DFT results

Compound & Theory & Remark & log10(k/k_coll) at 100 °C, quartet path, high-pressure limit & log10(k/k_coll) at 200 °C, quartet path, high-pressure limit & log10(k/k_coll) at 300 °C, quartet path, high-pressure limit & log10(k/k_coll) at 400 °C, quartet path, high-pressure limit \\
\hline
the gas-phase oxidative addition CoCl2 + CH3CH2I → Co(C2H5)Cl2I & transition-state theory with Eckart tunneling on ωB97M-V//ωB97X-D3(BJ) & this method missed its lab check on rates; needs a change of spin, so may be far slower; may be far slower at low pressure; backside and radical paths weren't searched & -18.0 & -15.0 & -13.1 & -11.7 \\